DFT results

crystal  symmetry  functional  CBM effective mass [m0]
SrZrO3  R3m  DFT-PBEsol  0.66